Simulation summary

## SiO2 (amorphous, OH coverage 4.1 nm⁻²), reaction O-H* + Si2Cl6 → O-SiCl3* + SiHCl3 (first ligand exchange; SiCl3 = trichlorosilyl), 1.45 nm² cell
r²SCAN+rVV10 results
remark: one patch of a glass that a learned potential made
calculated energy gap of the unreacted thin slab including surface states: 6.20 eV
calculated thin-slab band gap with surface states for the activated complex: 3.92 eV

## H-Ge(100) surface (2×1, 1 H on each dimer atom), etch step (*Ge)2(*GeH)GeH + F2(g) → (*Ge)(*GeH)GeHF + *GeF (F2 breaking the Ge-Ge back bond), 1.28 nm² cell
r²SCAN+rVV10 results
remark: its k-points omit Γ, so the gap may be too wide
calculated E_gap (thin slab, incl. surface states, before reaction): 1.38 eV
calculated HOMO–LUMO gap of the thin slab after the step (including surface states, any gaseous product removed): 1.44 eV